Crystal, Symmetry, Case, Theory, Result
tetragonal Br4Pa, I4_1/amd, -, DFT (PBEsol), computed electronic band gap 0.00 eV
hexagonal HfMoN2, P-6m2, +1.6% uniaxial strain along [1-100], DFT (PBEsol), "mean density of states in a window of roughly ±0.2 eV centred on E_F 0.442 states/eV per atom; energy difference ΔE with respect to the unstrained lattice 1.442 meV per atom; σ (uniaxial, tension positive) 2.177 GPa"